Crystal, Space group, expt., Method, Result
cubic K₂LiGaF₆, Fm3̄m, -, r2SCAN meta-GGA, density 3.59 g/cm³; energy above competing phases -33 meV/atom; cohesive energy 4.26 eV/atom
LiTiSi₂O₆ pyroxene, -, -, r2SCAN meta-GGA, density 3.23 g/cm³; energy above competing phases 1 meV/atom; cohesive energy 6.24 eV/atom
monoclinic Sc₅GeTe₅, C2/m, -, r2SCAN+rVV10, density 5.39 g/cm³; energy above competing phases 17 meV/atom; cohesive energy 4.78 eV/atom; states at Fermi level 0.27 per eV per atom
monoclinic LiBiSi₂O₆, C2/c, -, r2SCAN meta-GGA, density 5.25 g/cm³; energy above competing phases 28 meV/atom; cohesive energy 5.53 eV/atom
tetragonal V₈Be, I4/mmm, -, r2SCAN meta-GGA, density 5.99 g/cm³; cohesive energy 4.58 eV/atom; states at Fermi level 1.09 per eV per atom
monoclinic Mn₄RhS₈, C2/m, -, r2SCAN meta-GGA, density 4.22 g/cm³; energy above competing phases 44 meV/atom; cohesive energy 4.03 eV/atom; states at Fermi level 0.10 per eV per atom
cubic Tb₄Zn₃Al, Im3̄m, -, r2SCAN meta-GGA, density 7.77 g/cm³; energy above competing phases 10 meV/atom; states at Fermi level 0.98 per eV per atom
Ti4WC5, C2/m, -, r2SCAN meta-GGA, density 7.14 g/cm³; energy above competing phases 15 meV/atom; cohesive energy 7.31 eV/atom; states at Fermi level 0.25 per eV per atom
NaSrZn3Si, Fmmm, -, r2SCAN+rVV10, density 4.18 g/cm³; energy above competing phases 195 meV/atom; cohesive energy 2.27 eV/atom; states at Fermi level 0.50 per eV per atom
cubic Zr₃SnO₈, P4̄3m, -, r2SCAN+rVV10, density 6.45 g/cm³; energy above competing phases 40 meV/atom; cohesive energy 6.98 eV/atom
orthorhombic LaYTe₃, Pnma, -, r2SCAN meta-GGA, density 6.23 g/cm³; energy above competing phases 14 meV/atom; cohesive energy 4.75 eV/atom
tetragonal ordered HgGe₀.₅Si₀.₅As₂, I4̄, -, r2SCAN+rVV10, density 6.81 g/cm³; energy above competing phases 43 meV/atom; cohesive energy 2.84 eV/atom; states at Fermi level 0.00 per eV per atom
rhombohedral Co₃S₈, R3̄, -, r2SCAN meta-GGA, density 4.36 g/cm³; energy above competing phases 14 meV/atom; cohesive energy 3.80 eV/atom; states at Fermi level 0.18 per eV per atom
tetragonal GeS₂, I4̄2d, "GeS2 (orthorhombic, Fdd2): density 2.94 g/cm³ (single crystal)", rev-vdW-DF2, density 3.20 g/cm³; energy above competing phases -81 meV/atom
tetragonal NaAg₄Ga₂, I4/mmm, -, r2SCAN meta-GGA, density 7.75 g/cm³; energy above competing phases 57 meV/atom; cohesive energy 2.64 eV/atom; states at Fermi level 0.28 per eV per atom
monoclinic Sc₃TaN₄, P2/c, -, r2SCAN meta-GGA, density 7.01 g/cm³; energy above competing phases 40 meV/atom; cohesive energy 6.89 eV/atom; states at Fermi level 0.26 per eV per atom